First-principles data

1. tetragonal IrNa3H4 (I4/mmm, No. 139): HSE calculated direct band gap 1.73 eV